Computed values

* the reaction MoO2Br2* → MoOBr2* + O* on Si-terminated Mo3Si(110) precovered with 17.7 Mo per nm², 1.35 nm² cell: harmonic transition-state theory on RPBE//rev-vdW-DF2 (remark: the barrier may be too high, as the path starts above the reactants' lowest state; may be too fast, as any rise to the separated fragments isn't counted) log10 of the reaction probability per incident gas molecule at 300 °C 0.0
* gas-phase addition MoO2(acac)2 + BCl3 → MoO(BCl2O)(acac)2Cl, acac: acetylacetonate: ωB97X-D3(BJ) boron–chlorine distance across the broken bond in the product 3.32 Å, Mayer bond order of the broken B-Cl bond in the product 0.00, distance between the newly bonded Mo and Cl atoms in the product 2.37 Å, Mo–Cl Mayer bond order in the product (new bond) 1.10, distance between the newly bonded B and O atoms in the product 1.32 Å, B–O Mayer bond order in the product (new bond) 1.43
* hexagonal lanthanum sesquioxide, Al_La-O_i associate, +1 charge state, S = 1/2, symmetry close to C1: HSE summed spin population Σρ(Al) -0.01 electrons, summed spin population Σρ(La) -0.01 electrons, summed spin population Σρ(O) 1.01 electrons
* regular Si–O bond near the SiO2/Si0.75Ge0.25(001) interface, with the Si0.75Ge0.25 strained to Si, 0.6 Å into the Si0.75Ge0.25 from interface 1, total charge 0, reaction: Si-O + NH3 → Si-NH2 + H-O: r²SCAN (remark: one path at one site in one model; the bonds that change differ from those named; not checked against measurements) activation energy of the forward reaction 1.85 eV, reverse barrier 0.24 eV, ΔE_rxn 1.60 eV